Within r2SCAN+rVV10//rev-vdW-DF2, the dissociation of adsorbed O₂ into 2 O adatoms on Ru(0001) with C₂H₅ preadsorbed at 5.9 nm⁻² (periodic surface cell of 1.02 square nanometres) (remark: the same calculation in rev-vdW-DF2 missed its lab check on clean surfaces' barriers; an adsorbed state may be short-lived; no saddle was found on the path; the top lies below the separated reactants or products) is found to have a peak energy of the proposed reaction pathway with respect to the adsorbed reactant of -0.02 eV. Within rev-vdW-DF2, the reaction CHC* → C2* + H* on Mo(110) precovered with 14.3 O per nm² (1.12 nm² cell) (remark: this method missed its lab check on clean surfaces' barriers; the surface itself rearranges; the layer rearranges into a higher form than its reference, and a lower one may exist; the search may have missed a lower arrangement of the layer; no saddle, and the path may rise further) is found to have a peak energy of the proposed reaction pathway with respect to the adsorbed reactant of 2.15 eV. Within r2SCAN+rVV10//rev-vdW-DF2, the reaction Al(dmap)(CH3)* → Al(CH3)* + dmap* on Al/Ni-terminated NiAl(110) (dmap: 1-dimethylamino-2-propoxide) (remark: the same calculation in rev-vdW-DF2 missed its lab check; no saddle was found on the path) is found to have a peak energy of the proposed reaction pathway with respect to the adsorbed reactant of 1.02 eV. Within rev-vdW-DF2, Al(CH₃CH(CH₂)CH₃)F₂* → AlF₂* + CH₃CH(CH₂)CH₃* on the Al-terminated Al₃Ti(110) surface (remark: this method missed its lab check; an earlier saddle may be higher; no saddle was found on the path; the top lies below the separated reactants or products) is found to have a peak energy of the proposed reaction pathway with respect to the adsorbed reactant of 0.50 eV and an E_max(proposed path) − E(gas-phase reactant) of -1.49 eV. the reaction MoHCp2* → MoH(Cp)* + (Cp)* on Si-terminated hexagonal MoSi2(10-11) was studied in optB88-vdW//rev-vdW-DF2 (remark: the same calculation in rev-vdW-DF2 missed its lab check; the surface itself rearranges; a stray imaginary mode, so a lower structure may lie near; no saddle was found on the path), where its peak energy of the proposed reaction pathway with respect to the adsorbed reactant equals 0.11 eV. the elementary step CHCCCHCHC* → CCHCHC* + CHC* on Ir(211) at an O precoverage of 5.5 nm⁻² (periodic surface cell of 1.09 square nanometres) was studied in optB88-vdW//rev-vdW-DF2 (remark: the same calculation in rev-vdW-DF2 missed its lab check on clean surfaces' barriers; the barrier may be far too high, as the top wasn't joined to the reactant; no saddle, as the path falls straight to the products), where its peak energy of the proposed reaction pathway with respect to the adsorbed reactant equals 1.36 eV and its height of the proposed path's energy maximum above the individually adsorbed products equals 1.84 eV. Within RPBE//rev-vdW-DF2, Al(CH₃CH(CH₂)CH₃)(CH₃)* → Al(CH₃)* + CH₃CH(CH₂)CH₃* on the Al-terminated Al₃Ta(110) surface (remark: no saddle was found on the path) is found to have a peak energy of the proposed reaction pathway with respect to the adsorbed reactant of 0.08 eV. the reaction Ta(NH2)Br3* → Ta(NH2)Br2* + Br* on N-terminated ε-TaN(10-11) was studied in r2SCAN+rVV10//rev-vdW-DF2 (remark: the same calculation in rev-vdW-DF2 missed its lab check; no saddle, as the path falls straight to the products; the top lies below the separated reactants or products), where its peak energy of the proposed reaction pathway with respect to the adsorbed reactant equals -0.03 eV. Rh(CH₂CHCH₂)* → Rh* + CH₂CHCH₂* on the Rh(211) surface was studied in optB88-vdW//rev-vdW-DF2 (remark: the same calculation in rev-vdW-DF2 missed its lab check; no saddle was found on the path), where its peak energy of the proposed reaction pathway with respect to the adsorbed reactant equals 0.00 eV.